Calculated properties

When Ca₃Pt₄Si₂ (C2/m) is calculated with DFT (r2SCAN), the calculated energy band gap is 0.00 eV. We ran hybrid DFT (HSE06) on Rb₂MoF₇ (Pmn2₁) and found that its calculated energy band gap is 2.21 eV. We ran hybrid DFT (HSE06) on ZrMo₂O₈ (C2/c) and found that its calculated energy band gap is 4.35 eV. When BaPdGaGe₂ (I4̄m2) is calculated with DFT (r2SCAN), the calculated energy band gap is 0.00 eV.